{"formula": "hydroxylated α-quartz SiO2(0001) (9.7 geminal silanols/nm²)", "case": "etch step (*O)2SiF2 + HCl(g) + H2O(g) → (*O)SiClF2 + *OH + H2O(g) (HCl breaking the Si-O back bond, with H2O as the proton's relay), in-plane cell area of 1.44 nm²", "xc": "HSE06-D3(BJ)//r²SCAN+rVV10 with a CCSD(T) cluster correction", "remark": "r2SCAN+rVV10 missed its lab check on barriers; a higher saddle may lie on the way; the saddle covers only a later part of the step", "saddle-point energy relative to the separated-reactant asymptote [eV]": 0.85}